Calculated properties

Calculations on the neutral point defect V_O in CuLi2O2 (Immm, No. 71) (25-atom host supercell) with r2SCAN+D4 yield a net μ_spin per cell of 3 μ_B and a largest atomic spin magnetic moment of 0.595 μ_B.
With DFT (PBE), we obtain for the neutral point defect V_As in GaLiAsI (R3m, No. 160) (28-atom host supercell) (remark: doubtful) a net μ_spin per cell of 0.328 μ_B and a largest atomic spin magnetic moment of 0.033 μ_B.
With DFT (PBE), we obtain for a neutral Se-on-W antisite (next to 6 Se) in W2SSe3 (P3m1) (24-atom cell) a net μ_spin per cell of 0.000 μ_B and a largest atomic spin magnetic moment of 0.000 μ_B.
With HSE06 hybrid DFT, we obtain for P substituting for C (next to 2 Mn and 4 Nb) in NbMnC (Pnc2) (1 in 8) a net μ_spin per cell of 21.7 μ_B and a largest atomic spin magnetic moment of 3.242 μ_B.
Calculations on the point defect Sn_P in TaPO5 (C2/c, No. 15) (substituted fraction x = 1/4) with r2SCAN meta-GGA yield a net μ_spin per cell of 0.999 μ_B and a largest atomic spin magnetic moment of 0.695 μ_B.
With r2SCAN+rVV10, we obtain for the neutral point defect V_Mo in 3R-MoTe2 (36-atom host supercell) a net μ_spin per cell of 2 μ_B and a largest atomic spin magnetic moment of 0.380 μ_B.
Calculations on Pb substituting for Ga (site 1 of 2) in In3Ga2AlP6 (P3m1) (1 in 6) with PBEsol+D3(BJ) (remark: doubtful) yield a net μ_spin per cell of 0.197 μ_B and a largest atomic spin magnetic moment of 0.021 μ_B.
With r2SCAN meta-GGA, we obtain for a neutral O vacancy in WO3 (Pm-3m) (32-atom cell) (remark: doubtful: the moment doesn't fit the electron count, so bands are partly filled on this k-mesh) a net μ_spin per cell of 0.667 μ_B and a largest atomic spin magnetic moment of 0.161 μ_B.
With r2SCAN meta-GGA, we obtain for the neutral point defect V_Ti (site 1 of 2) in Ti3Sr2BaO9 (P-3m1, No. 164) (30-atom host supercell) a net μ_spin per cell of 4 μ_B and a largest atomic spin magnetic moment of 0.569 μ_B.
Calculations on a neutral Si vacancy in SiC (R3m) (under -1% of biaxial strain in the (111) plane, 54-atom cell) with DFT (PBEsol) (remark: doubtful: the moment doesn't fit the electron count, so bands are partly filled on this k-mesh) yield a net μ_spin per cell of 1.556 μ_B and a largest atomic spin magnetic moment of 0.313 μ_B.
Calculations on the neutral point defect V_Rb in RbCsO2 (Imm2, No. 44) (32-atom host supercell) with DFT (PBEsol) (remark: doubtful: the moment doesn't fit the electron count, so bands are partly filled on this k-mesh) yield a net μ_spin per cell of 0.819 μ_B and a largest atomic spin magnetic moment of 0.063 μ_B.
With DFT-LDA, we obtain for the neutral point defect In_S in In4Se3S (P3m1, No. 156) (32-atom host supercell) (remark: doubtful) a net μ_spin per cell of 0.000 μ_B and a largest atomic spin magnetic moment of 0.000 μ_B.
Calculations on the point defect C_N (site 5 of 8) in Si5GeN8 (Pm, No. 6) (substituted fraction x = 1/16) with r2SCAN meta-GGA yield a net μ_spin per cell of 0.999 μ_B and a largest atomic spin magnetic moment of 0.386 μ_B.
With AM05, we obtain for the point defect C_N (site 5 of 8) in SiGe5N8 (Pm, No. 6) (substituted fraction x = 1/16) a net μ_spin per cell of 0.999 μ_B and a largest atomic spin magnetic moment of 0.374 μ_B.
Calculations on the neutral point defect V_Sr in TiSrGeO5 (P2_1/c, No. 14) (32-atom host supercell) with r2SCAN meta-GGA (remark: doubtful) yield a net μ_spin per cell of 0.000 μ_B.
With rev-vdW-DF2, we obtain for the neutral point defect V_C (site 2 of 2) in C (C2/m, No. 12) (36-atom host supercell) (remark: doubtful: the moment doesn't fit the electron count, so bands are partly filled on this k-mesh) a net μ_spin per cell of 0.869 μ_B and a largest atomic spin magnetic moment of 0.138 μ_B.
With HSE06 hybrid DFT, we obtain for N substituting for O (1-fold site) in tetragonal PbTiO3 (P4mm) (8.33% N) (remark: doubtful) a net μ_spin per cell of 0.000 μ_B and a largest atomic spin magnetic moment of 0.002 μ_B.
Calculations on N substituting for O (next to 1 Hf and 2 Ti) in HfGeZrTiO8 (Pm) (12.5% N) with BLYP yield a net μ_spin per cell of 1 μ_B and a largest atomic spin magnetic moment of 0.523 μ_B.
Calculations on the point defect Al_Si (site 1 of 2) in TiSiC2 (P3m1, No. 156) (substituted fraction x = 1/8) with r2SCAN meta-GGA (remark: doubtful: the moment doesn't fit the electron count, so bands are partly filled on this k-mesh) yield a net μ_spin per cell of 0.746 μ_B and a largest atomic spin magnetic moment of 0.062 μ_B.
With DFT (PBE), we obtain for the neutral point defect V_Cd in Sn2ZnCdO6 (R3, No. 146) (40-atom host supercell) a net μ_spin per cell of 2 μ_B and a largest atomic spin magnetic moment of 0.198 μ_B.
Calculations on the point defect Cl_S (site 2 of 7) in W4S7Te (P3m1, No. 156) (substituted fraction x = 1/21) with DFT-LDA (remark: doubtful) yield a net μ_spin per cell of 0.334 μ_B and a largest atomic spin magnetic moment of 0.053 μ_B.
Calculations on the point defect Pb_K in perovskite TaKO3 (25% Pb substitution) with r2SCAN meta-GGA (remark: doubtful: the moment doesn't fit the electron count, so bands are partly filled on this k-mesh) yield a net μ_spin per cell of 0.625 μ_B and a largest atomic spin magnetic moment of 0.136 μ_B.
Calculations on the neutral point defect V_As (next to 3 Al and 1 In) in AlGaInAs3 (P3m1, No. 156) (24-atom host supercell) with PBE+D3(BJ) (remark: doubtful: the moment doesn't fit the electron count, so bands are partly filled on this k-mesh) yield a net μ_spin per cell of 0.778 μ_B and a largest atomic spin magnetic moment of 0.141 μ_B.
With DFT (PBEsol), we obtain for the neutral point defect V_Na in NaCsH2O2 (Pm, No. 6) (48-atom host supercell) a net μ_spin per cell of 1 μ_B and a largest atomic spin magnetic moment of 0.201 μ_B.
With DFT (PBEsol), we obtain for the point defect I_Te in a sheet of HfSeTe (14.3% I substitution) (remark: doubtful) a net μ_spin per cell of 0.016 μ_B and a largest atomic spin magnetic moment of 0.001 μ_B.
With r2SCAN+D3(BJ), we obtain for the neutral point defect Cu_i in NbTaSc2O8 (P2, No. 3) (24-atom host supercell) a net μ_spin per cell of 1 μ_B and a largest atomic spin magnetic moment of 0.194 μ_B.
Calculations on a vanadium substitutional on Mo in a sheet of MoSe2 (14.3% V substitution) with DFT (PBEsol) (remark: doubtful: the moment doesn't fit the electron count, so bands are partly filled on this k-mesh) yield a net μ_spin per cell of 0.555 μ_B and a largest atomic spin magnetic moment of 0.195 μ_B.
With DFT (PBE), we obtain for the neutral point defect V_P (next to 1 Ga and 3 In) in GaInP2 (Pmn2_1, No. 31) (-2.25% biaxial strain in the (001) plane, 32-atom supercell) (remark: doubtful) a net μ_spin per cell of 0.482 μ_B and a largest atomic spin magnetic moment of 0.047 μ_B.
With DFT (PBE), we obtain for a neutral Zn vacancy (site 2 of 2) in CdZn2S3 (R3) (24-atom cell) (remark: doubtful: the moment doesn't fit the electron count, so bands are partly filled on this k-mesh) a net μ_spin per cell of 1.42 μ_B and a largest atomic spin magnetic moment of 0.156 μ_B.
Calculations on the point defect Nb_Te in TeSO6 (R-3, No. 148) (substituted fraction x = 1/4) with DFT-LDA yield a net μ_spin per cell of 0.953 μ_B and a largest atomic spin magnetic moment of 0.041 μ_B.
With DFT (PBE), we obtain for Cd substituting for Al (site 1 of 2) in ScInAl2O6 (R3) (1 in 8) (remark: doubtful) a net μ_spin per cell of 0.998 μ_B.
With PBEsol0, we obtain for the point defect Se_As (site 3 of 5) in Al3Ga3As5Sb (P3m1, No. 156) (substituted fraction x = 1/15) (remark: doubtful) a net μ_spin per cell of 0.499 μ_B and a largest atomic spin magnetic moment of 0.017 μ_B.